We ran bond-order (force field) on ordered CdSe$_{0.5}$Te$_{0.5}$ in P3m1, no. 156 and found that its energy relative to the R3m phase is 0.24 meV/atom.